Calculated properties

DFT-r2SCAN predicts that YHfB8 (Cmmm, no. 65) has a net moment of 0.00 μB/atom.
DFT-PBE gives NaGeN (P6_3mc, no. 186) a net moment of 0.00 μB/atom.
DFT-PBE gives Ba2PdWO6 (Fm-3m) a net moment of 0.00 μB/atom.
DFT-r2SCAN gives Pr2Cu4As5 (I4/mmm) (remark: 4f moments left out) a net moment of 0.00 μB/atom.
DFT-r2SCAN gives NaTbO2 (C2/m, no. 12) (remark: 4f moments left out) a net moment of 0.00 μB/atom.
DFT-r2SCAN gives double perovskite Sr2ZnMoO6 (I4/m, no. 87) a net moment of 0.00 μB/atom.
DFT-r2SCAN gives Th3Co2Ga4Ge3 (Cmmm) (remark: the magnetic order is undecided) a net moment of 0.03 μB/atom.
DFT-r2SCAN gives AgSi2P3 (Imm2, no. 44) a net moment of 0.00 μB/atom.
r2SCAN+rVV10 gives CsAuF3 (I4/mmm) a net moment of 0.00 μB/atom.
r2SCAN+rVV10 gives Re3Te4Br (P-1, no. 2) a net moment of 0.00 μB/atom.
DFT-r2SCAN predicts that Sr2MnRhO6 (P2_1/c, no. 14) has a net moment of 0.40 μB/atom.
DFT-PBE gives SrLa2Pt3Bi4 (I-42d, no. 122) a net moment of 0.00 μB/atom.
DFT-r2SCAN gives ScZrBe4 (F-43m) a net moment of 0.19 μB/atom.
DFT-r2SCAN gives La3Cu2S2 (R-3m) a net moment of 0.00 μB/atom.
r2SCAN+U predicts that VReO4 (I4_1md, no. 109) has a net moment of 0.67 μB/atom.
DFT-r2SCAN predicts that BaAg2O4 (Fmmm) has a net moment of 0.00 μB/atom.
r2SCAN+rVV10 gives Cs2KSbF6 (P4/nmm, no. 129) a net moment of 0.00 μB/atom.
DFT-r2SCAN predicts that Zr6CoIn2 (P-62m, no. 189) has a net moment of 0.18 μB/atom.
DFT-r2SCAN predicts that Ca2MnWO6 (P2_1/c, no. 14) has a net moment of 0.00 μB/atom.
DFT-r2SCAN predicts that ordered GdMg0.5Zn0.5 (Fm-3m, no. 225) has a net moment of 3.92 μB/atom.
DFT-r2SCAN predicts that ThU2Sb2N3 (P4/nmm, no. 129) (remark: the magnetic order is undecided) has a net moment of 0.36 μB/atom.
DFT-r2SCAN gives Fe2O(BO3) (Pnma, no. 62) a net moment of 0.00 μB/atom.
DFT-r2SCAN predicts that BaNi2CoO6 (P312, no. 149) (remark: the magnetic order is undecided) has a net moment of 0.10 μB/atom.
r2SCAN+rVV10 gives ZrVTe (P4/nmm) a net moment of 0.00 μB/atom.